DFT results

When the (110) surface of Cu2SnSSe2 [Cmc21] (11.8 Å film) is calculated with PBEsol, the surface energy γ is 0.36 J m⁻².
We ran LDA on the (10$\bar{1}$0) face of Sc$_3$ZnGa$_3$Ge$_2$ [P$\bar{6}$2m, hexagonal] (5.9 Å film) (remark: doubtful: it includes the strain energy of another functional's geometry) and found that its surface energy γ is 1.24 J m⁻².
We ran r²SCAN on the (010) face of NbP$_2$ [C2/m, monoclinic] (6.5 Å film) and found that its surface energy γ is 1.88 J m⁻².
We ran PBEsol on the (100) face of AgSbSe$_3$ [C2/m, monoclinic] (13.6 Å film) and found that its surface energy γ is 0.25 J m⁻².